First-principles data

We ran r²SCAN+U on Na2TlFeF6 (R3) and found that its Tl 6s orbital occupancy per atom is 1.9, its centre of gravity of the occupied Tl 6s states with respect to the top of the valence band is -1.90 eV, its Tl 6p orbital occupancy per atom is 0.4, its centre of gravity of the occupied Tl 6p states with respect to the top of the valence band is -2.86 eV, its Fe 3d orbital occupancy per atom is 5.5 and its centre of gravity of the occupied Fe 3d states with respect to the top of the valence band is -5.68 eV.
When BaTb$_{2}$S$_{4}$ (Pnma) is calculated with r²SCAN+rVV10, the shear modulus is 35.0 GPa, the Young's modulus is 88.9 GPa, the Poisson ratio is 0.27, the density is 5.40 g cm⁻³, the inverse volume compressibility is 64.3 GPa and the universal anisotropy is 0.14. In experiments on BaTb2S4 (Pnma), the density is 5.32 g/cm³ (CaFe2O4 type, X-ray density).
When Ni$_{2}$Pt$_{6}$Al (P4$_{2}$/mnm) is calculated with r2SCAN, the Drude plasma frequency is 4.34 eV, the rms electron group velocity at E$_{F}$ is 3.98 ×10⁵ m/s, the ρ$_{0}$ × λ is 11.4 ×10⁻¹⁶ Ω m², the minimum plasma frequency is 4.27 eV, the maximum plasma energy ħω_p is 4.48 eV and the resistivity scaling figure of merit ρλ for the best axis is 10.1 ×10⁻¹⁶ Ω m².
We ran r²SCAN+rVV10 on Mg$_{3}$In$_{2}$Se$_{6}$ (R3) and found that its elastic constant C$_{15}$ is -0.1 GPa.
When Er3CoSi3 (C2/m) is calculated with r2SCAN, the elastic constant C$_{11}$ is 200 GPa, the elastic constant C$_{12}$ is 64.1 GPa, the elastic constant C$_{13}$ is 45.3 GPa, the elastic constant C$_{22}$ is 198 GPa, the elastic constant C$_{23}$ is 57.1 GPa and the elastic constant C$_{33}$ is 201 GPa.
When SrWF$_{6}$ (P$\bar{1}$) is calculated with r²SCAN+U, the elastic constant C$_{45}$ is -8.4 GPa, the elastic constant C$_{46}$ is -2.8 GPa and the elastic constant C$_{56}$ is -12.3 GPa.
When Sr$_{2}$Cu$_{3}$Au (Fmmm) is calculated with r2SCAN, the absorption cross section per particle volume (C$_{abs}$/V) for a small sphere immersed in water, 400 to 700 nm is 24 μm²/μm³ and the absorption cross section per particle volume (C$_{abs}$/V) for a small sphere immersed in water, 700 to 1350 nm is 11 μm²/μm³.
We ran r2SCAN on LaPdTl (P$\bar{6}$2m) and found that its La-5d N(E$_{F}$) per eV per La atom is 0.86, its La-4f N(E$_{F}$) per eV per La atom is 0.12, its Pd-4d N(E$_{F}$) per eV per Pd atom is 0.17, its Tl-6s N(E$_{F}$) per eV per Tl atom is 0.036 and its Tl-6p N(E$_{F}$) per eV per Tl atom is 0.80.
When Sr$_{6}$CaHf(BO$_{3}$)$_{6}$ (R$\bar{3}$) is calculated with r2SCAN, the modulus of the calcium nuclear quadrupole coupling e²Qq/h is 1.08 MHz, the highest NQR transition frequency for Ca is 0.231 MHz, the EFG V$_{zz}$ (Hf) is 8.68 ×10²¹ V/m², the (V$_{xx}$ − V$_{yy}$)/V$_{zz}$ at the Hf site is 0.00, the modulus of the hafnium nuclear quadrupole coupling e²Qq/h is 708 MHz and the highest NQR transition frequency for Hf is 152 MHz.
When Pd2Cu4Au5 (P-1) is calculated with r2SCAN, the density of states at the Fermi level is 0.28 per eV per atom.
When Ag$_{2}$CuCdCl$_{6}$ (P1) is calculated with r2SCAN, the hull distance is 44 meV atom⁻¹, the cohesive energy is 2.70 eV per atom and the density is 4.43 g cm⁻³.
We ran HSE06 on Fr$_{2}$RbZrOF$_{5}$ (I4mm) and found that its computed band gap E$_{g}$ is 6.0 eV.
We ran r2SCAN on TmB2C2 (#127) and found that its elastic constant C$_{11}$ is 551 GPa, its elastic constant C$_{12}$ is 236 GPa, its elastic constant C$_{13}$ is 35.1 GPa, its elastic constant C$_{33}$ is 249 GPa, its elastic constant C$_{44}$ is 92.8 GPa and its elastic constant C$_{66}$ is 182 GPa.
When BaLaAgTeS$_{2}$ (Cmcm) is calculated with r²SCAN+rVV10 (remark: elastically unstable), the elastic constant C$_{11}$ is 101 GPa, the elastic constant C$_{12}$ is 29.9 GPa, the elastic constant C$_{13}$ is 14.3 GPa, the elastic constant C$_{22}$ is 51.1 GPa, the elastic constant C$_{23}$ is 18.8 GPa and the elastic constant C$_{33}$ is 64.9 GPa.
When BaGeSe$_{2}$ (Pmc2$_{1}$) is calculated with r²SCAN+rVV10, the electron mass parallel to the b-axis is 0.36 mₑ, the m$_{e}$* along a is 0.50 mₑ and the conduction-band effective mass along c is 0.52 mₑ.
When Zr2BBr2 (R-3m) is calculated with r²SCAN+rVV10, the ħω_p (intraband, unscreened) is 3.59 eV, the lowest bare plasma energy over all polarisations is 0.56 eV, the lowest bulk plasmon energy is 19.50 eV, the onset of interband transitions is 1.00 eV, the solar absorptance at zero transmittance is 64 % and the luminous transmittance of a 10 nm thick film is 70 %.
When the copper gold niobium sulfide CuAuNb2S4 (#164) is calculated with r2SCAN, the CBM effective mass is 0.30 mₑ.
We ran r²SCAN+rVV10 shifted to the HSE06 gap on RbAgThCl$_{6}$ (P$\bar{3}$1c) and found that its direct-transition absorption onset at α = 1 × 10⁴ cm⁻¹ is 5.31 eV, its computed absorption threshold measured from the band-gap energy is 0.02 eV, its direct-transition absorption onset at α = 10 × 10⁴ cm⁻¹ is 5.49 eV, its coefficient of direct absorption for 589 nm light is 0.00 per μm and its η$_{max}$ of an ideal 0.5 μm thick solar cell (direct transitions only) is 0.0 %.
We ran r2SCAN on KPuO$_{2}$ (R$\bar{3}$m) and found that its electron effective mass m$_{n}$* (density of states) is 11 mₑ, its 300 K effective density of conduction-band states N$_{C}$ is 8.7e+20 cm^-3, its CB1–CB2 separation within the CBM spin channel is 0.16 eV, its separation between E$_{c}$↑ and E$_{c}$↓ is 0.59 eV, its hole effective mass m$_{p}$* is 1.4 mₑ and its hole DOS mass m$_{dh}$ is 1.5 mₑ.
When lutetium cobalt oxide perovskite (Pnma) is calculated with r²SCAN+U, the Co–O nearest-neighbor distance is 1.91 angstrom and the Lu–O nearest-neighbor distance is 2.17 angstrom.
We ran r2SCAN on Ba$_{2}$LuAuO$_{6}$ (Fm$\bar{3}$m) and found that its atomic volume is 14 Å³/atom.
When Rb$_{2}$Ca$_{2}$BiP (P4mm) is calculated with r²SCAN+rVV10, the Rb 4p orbital occupancy per atom is 6.0, the centre of gravity of the occupied Rb 4p states with respect to the top of the valence band is -11.81 eV, the Bi 6s orbital occupancy per atom is 1.8, the centre of gravity of the occupied Bi 6s states with respect to the top of the valence band is -9.16 eV, the Bi 6p orbital occupancy per atom is 4.9 and the centre of gravity of the occupied Bi 6p states with respect to the top of the valence band is -0.53 eV.
We ran r²SCAN+rVV10 on C$_{8}$H$_{4}$F$_{4}$O (P2$_{1}$/c) and found that its Bader volume averaged over C sites is 9.1 Å^3, its Bader volume averaged over H sites is 5.9 Å^3, its Bader volume averaged over O sites is 17.4 Å^3 and its Bader volume averaged over F sites is 15.1 Å^3.
When AcUZrO$_{6}$ (P$\bar{3}$1c) is calculated with r²SCAN+U shifted to the HSE06 gap, the RI at 589 nm (polarization ⊥ c) is 2.05 and the c-axis refractive index at 589 nm is 1.91.
We ran r²SCAN+rVV10 on Tl$_{2}$IrBr$_{2}$F$_{4}$ (C2/m) and found that its hole effective mass along b is 0.70 mₑ, its m* of holes at 16° from the a-axis is 2.6 mₑ and its m* of holes at 16° from the normal to (001) is 12 mₑ.
We ran r2SCAN on Sc$_{4}$NiRh$_{3}$ (P4/mmm) and found that its color coordinate L* is 71, its CIE 1976 a* coordinate is 10, its b* is 16 and its C*$_{ab}$ is 19.
When CaAu$_{5}$ (F$\bar{4}$3m) is calculated with r2SCAN, the Bader volume averaged over Ca sites is 13.2 Å^3 and the Bader volume averaged over Au sites is 21.0 Å^3.
When SrCa$_{2}$CdF$_{8}$ (Pmmm) is calculated with r2SCAN, the EFG V$_{zz}$ (Sr) is -1.02 ×10²¹ V/m², the (V$_{xx}$ − V$_{yy}$)/V$_{zz}$ at the Sr site is 0.81, the modulus of the strontium nuclear quadrupole coupling e²Qq/h is 7.54 MHz, the highest NQR transition frequency for Sr is 1.19 MHz, the EFG V$_{zz}$ (Ca) is 0.28 ×10²¹ V/m² and the (V$_{xx}$ − V$_{yy}$)/V$_{zz}$ at the Ca site is 0.82.
When V$_{12}$Pt$_{3}$Si (Pmmm) is calculated with r2SCAN, the imaginary part of the dielectric constant due to interband transitions at 3 eV is 17 and the imaginary part of the dielectric constant due to interband transitions at 5 eV is 9.6.
We ran r2SCAN on PaSnN (P4/nmm) and found that its EFG V$_{zz}$ (Sn) is -18.0 ×10²¹ V/m², its (V$_{xx}$ − V$_{yy}$)/V$_{zz}$ at the Sn site is 0.00, its EFG V$_{zz}$ (N) is 0.19 ×10²¹ V/m², its (V$_{xx}$ − V$_{yy}$)/V$_{zz}$ at the N site is 0.00, its modulus of the nitrogen nuclear quadrupole coupling e²Qq/h is 0.095 MHz and its highest NQR transition frequency for N is 0.071 MHz.
We ran HSE06 on ThK2Br4Cl2 (#12) and found that its computed min. direct gap is 5.38 eV, its bandgap calculated with spin–orbit coupling (SOC) is 5.33 eV and its computed direct gap E$_{g}$,dir with spin-orbit coupling included is 5.33 eV.
When K$_{2}$ReI$_{2}$Cl$_{4}$ (I4/mmm) is calculated with r²SCAN+rVV10, the hull distance is 30 meV atom⁻¹, the cohesive energy is 3.32 eV per atom, the density is 3.99 g cm⁻³ and the SOC-corrected formation energy is -1.312 eV per atom.